Q: What does PBE+D3(BJ) give for Zr2S2SeTe [P3m1]?
A: The energy of formation is -1.4 eV/atom.